Computed values

According to rev-vdW-DF2, the band of the Ge-Cl stretch of Cl bonded to Ge (one mode per cell) at the reacting site before the step GeH4(g) + Cl* → GeH3* + HCl(g) (at a surface Ge atom next to Si) on Si(001)-(2×1) surface covered with adsorbed chlorine (2.4 nm² cell) has a ν̃_harm of 383 cm^-1. According to rev-vdW-DF2, the band of the O-H stretch of weakly hydrogen-bonded OH bonded to Si (the higher in wavenumber of 2 such; one mode per cell) at the reacting site before the step O-MoCl4* + H2O → O-MoCl3(OH)* + HCl (earlier: MoCl5 binds at O-H and loses Cl as HCl) on (101)-oriented alpha-cristobalite SiO2 with 4.9 Q3 Si-OH surface sites per nm² (1.6 nm² cell) (remark: such values missed their lab check in r2SCAN+rVV10) has a ν̃_harm of 3540 cm^-1.